Formula & Space group & Theory & Result \\
\hline
orthorhombic La$_{3}$Sn$_{4}$ & Cmcm, #63 & DFT (r2SCAN) & states at the Fermi level per eV per atom of its element (La 5d) 0.57; states at the Fermi level per eV per atom of its element (La 4f) 0.043; states at the Fermi level per eV per atom of its element (Sn 5s) 0.023; states at the Fermi level per eV per atom of its element (Sn 5p) 0.18 \\
cubic Cu$_{2}$GaZr & Fm$\bar{3}$m, #225 & DFT (r2SCAN) & states at the Fermi level per eV per atom of its element (Cu 3d) 0.075; states at the Fermi level per eV per atom of its element (Zr 4d) 0.64; states at the Fermi level per eV per atom of its element (Ga 4s) 0.010; states at the Fermi level per eV per atom of its element (Ga 4p) 0.18 \\
monoclinic BaRhSn & C2/m, #12 & DFT (r2SCAN) & states at the Fermi level per eV per atom of its element (Ba 5d) 0.22; states at the Fermi level per eV per atom of its element (Rh 4d) 0.47; states at the Fermi level per eV per atom of its element (Sn 5s) 0.015; states at the Fermi level per eV per atom of its element (Sn 5p) 0.48 \\
Ca5MgZn4 & P4/mmm & DFT (r2SCAN) & states at the Fermi level per eV per atom of its element (Ca 3d) 0.65; states at the Fermi level per eV per atom of its element (Zn 3d) 0.005 \\